DFT results

DFT (r2SCAN) run on MgZnSe2 (I-42d), (110) slab finished: surface formation energy = 0.48 J/m²
r2SCAN+rVV10 run on TiO2(112) (I41/amd)/Cu2ZnSnS4(100) finished: minimum distance across the interface d_min = 1.99 angstrom
r2SCAN+rVV10 run on CuPt-ordered Ga2AsP (R3m), (11-20) surface finished: valence band maximum below the vacuum level = 5.32 eV
r2SCAN+rVV10 with HSE06 band edges run on Ba2OTe(001) covered by ErMg(100) (remark: this method failed a lab check: a barrier's change between two metals on one substrate; 4f levels left out) finished: Schottky barrier Φ_n = -0.144 eV, Schottky barrier Φ_p = 2.56 eV
r2SCAN+rVV10 with HSE06 band edges run on rhombohedral Al2O3(0001) covered by LaPt2(111) (remark: this method failed a lab check: a barrier's change between two metals on one substrate) finished: Schottky barrier Φ_n = 3.03 eV, Schottky barrier Φ_p = 5.17 eV
r2SCAN+rVV10 run on Sb(0001) on V-ended V2AlC(0001) (211 MAX structure) finished: separation work = 2.02 J/m², W_adh (upper limit 2 × metal surface energy) = 0.601 J/m², contact angle = 0 deg, interface distance d_int = 2.30 angstrom
r2SCAN+rVV10 with HSE06 band edges run on ML WSSe (Se side down)/IrO2(110) (remark: this method failed a lab check: a barrier's change between two contacts, against spectra) finished: Schottky barrier Φ_n = 1.86 eV, Schottky barrier Φ_p = 0.0652 eV
r2SCAN+rVV10 run on ZrGe2(010)/Zr5Te4(100), coincidence cell 3 finished: ideal work of separation (W_sep) = 1.61 J/m², minimum distance across the interface d_min = 2.79 angstrom, contact potential difference Φ(ZrGe2) − Φ(Zr5Te4) = 1.81 eV
r2SCAN+rVV10 run on MgMoO4(110)/BeO(10-10) finished: ideal work of separation (W_sep) = 0.986 J/m², minimum distance across the interface d_min = 1.70 angstrom, dipole-induced potential shift at the interface = -1.12 eV
r2SCAN+rVV10 run on SrHg(100)/Sr4As2O(001) (remark: this method failed a lab check: work of separation) finished: ideal work of separation (W_sep) = 0.855 J/m²
a dielectric-dependent hybrid+SOC run on BiGa0.75Sc0.25O3/KNb0.5Sb0.5O3 heterojunction (substrate: SrTiO3(001)) finished: valence band offset ΔE_v (positive if lower in KNb0.5Sb0.5O3) = 1.22 eV, calculated band gap of BiGa0.75Sc0.25O3 = 3.30 eV, calculated band gap of KNb0.5Sb0.5O3 = 4.95 eV
r2SCAN+rVV10 run on AgCd2GaS4(100)/AlAs(110) finished: ideal work of separation (W_sep) = 0.783 J/m², minimum distance across the interface d_min = 2.27 angstrom, dipole-induced potential shift at the interface = 0.151 eV
DFT (r2SCAN) run on K2Cd3F8 (R-3m) finished: ε_elec from r2SCAN = 2.05
a dielectric-dependent hybrid+SOC run on β-Al0.5Ga1.5O3/β-Al0.75In0.25GaO3 heterojunction (substrate: β-Ga2O3(−201)) (remark: this method failed a lab check: barrier for holes) finished: valence band offset ΔE_v (positive if lower in β-Al0.75In0.25GaO3) = -0.0747 eV
r2SCAN+rVV10 run on Fm-3m Al(100) on R-3m CaCN2(11-20), fit 4 (remark: this method failed a lab check: work of separation) finished: ideal work of separation (W_sep) = 0.705 J/m²
r2SCAN+rVV10 run on LiI(110)/CuGaS2(110) finished: ideal work of separation (W_sep) = 0.369 J/m², minimum distance across the interface d_min = 2.40 angstrom, dipole-induced potential shift at the interface = -0.922 eV
r2SCAN+rVV10 run on VN(100)/KI(110) (remark: this method failed a lab check: work of separation) finished: ideal work of separation (W_sep) = 0.346 J/m²
r2SCAN+rVV10 with HSE06 band edges run on film of RbF(100) on Cu2ZnSnS4(001), coincidence cell 2 finished: valence band offset ΔE_v (positive if lower in Cu2ZnSnS4) = -3.72 eV, conduction band offset ΔE_c (positive if lower in Cu2ZnSnS4) = 2.69 eV
r2SCAN+rVV10 with HSE06 band edges run on film of InSe(0001) (P-6m2) on tetragonal ZrO2(101) finished: valence band offset ΔE_v (positive if lower in ZrO2) = 2.55 eV, conduction band offset ΔE_c (positive if lower in ZrO2) = -2.04 eV
r2SCAN+rVV10 run on Na(110)/Pd(111), coincidence cell 2 finished: ideal work of separation (W_sep) = 1.90 J/m², minimum distance across the interface d_min = 2.64 angstrom, contact potential difference Φ(Na) − Φ(Pd) = -2.38 eV
HSE06+SOC run on In0.1875Ga0.8125As/GaAs0.125P0.875 heterojunction (substrate: GaAs(001)) finished: conduction band offset ΔE_c (positive if lower in In0.1875Ga0.8125As) = 0.271 eV, valence band offset ΔE_v (positive if lower in GaAs0.125P0.875) = 0.309 eV, calculated band gap of In0.1875Ga0.8125As = 1.03 eV, calculated band gap of GaAs0.125P0.875 = 1.61 eV
HSE06 with r2SCAN's spin-orbit shift run on vertical CdI2/WSe2 heterostructure of monolayers finished: calculated band gap of WSe2 = 1.72 eV, calculated band gap of CdI2 = 3.12 eV
r2SCAN+rVV10 run on AlB2-type YSi2(10-11)/TaON(100) (remark: this method failed a lab check: work of separation) finished: ideal work of separation (W_sep) = 1.14 J/m²
DFT (r2SCAN) run on FeCo6Ga3 (P21/m) finished: bulk modulus B = 191 GPa
r2SCAN+rVV10 run on MnPd(001)/MgAs4(101) (remark: this method failed a lab check: work of separation) finished: ideal work of separation (W_sep) = 1.95 J/m²
r2SCAN+rVV10 with HSE06 band edges run on CdSnP2(110) covered by SrPd5(10-10) (remark: this method failed a lab check: a barrier's change between two metals on one substrate) finished: Schottky barrier Φ_n = 0.250 eV, Schottky barrier Φ_p = 0.949 eV
r2SCAN with HSE06 band edges run on Ge(001) contacted by Sc5Si3 finished: Schottky barrier Φ_n = 0.377 eV, Schottky barrier Φ_p = 0.275 eV
r2SCAN+rVV10 with HSE06 band edges run on LaCuOSe(102) covered by Al(100) (remark: this method failed a lab check: a barrier's change between two metals on one substrate) finished: Schottky barrier Φ_n = 1.45 eV, Schottky barrier Φ_p = 1.18 eV
r2SCAN+rVV10 with HSE06 band edges run on F-43m BP(110) on P-4m2 InGaP2(112) [zincblende (110)] finished: valence band offset ΔE_v (positive if lower in InGaP2) = 0.135 eV, conduction band offset ΔE_c (positive if lower in InGaP2) = 0.304 eV
r2SCAN+rVV10 with HSE06 band edges run on film of monoclinic Ga2O3(100) on AgAlTe2(103) finished: valence band offset ΔE_v (positive if lower in AgAlTe2) = -2.92 eV, conduction band offset ΔE_c (positive if lower in AgAlTe2) = -0.715 eV
r2SCAN+rVV10 with HSE06 band edges run on I4/mmm TiGa3(001) on Aem2 Bi2TeO5(100) (remark: this method failed a lab check: a barrier's change between two metals on one substrate) finished: Schottky barrier Φ_n = 0.380 eV, Schottky barrier Φ_p = 2.71 eV
r2SCAN+rVV10 run on P-62m Pd2Si(10-10) on Immm CsS(011) finished: minimum distance across the interface d_min = 2.21 angstrom, dipole-induced potential shift at the interface = 1.98 eV